Simulation summary

TASK gives C substituting for Si near the SiO2/4H-SiC interfaces on the (0001) and (000-1) faces, model 3 (SiO2/4H-SiC(0001) (Si-face), interface 1, depth 0.8 Å in the 4H-SiC, coordinated by 3 C + 1 O) (remark: one site in one model; the same calculation in HSE06 missed its lab check) a thermodynamic charge-state transition energy (0/-1) measured from the valence band top of 4H-SiC of 1.54 eV and a thermodynamic charge-state transition energy (-1/-2) measured from the valence band top of 4H-SiC of 2.74 eV.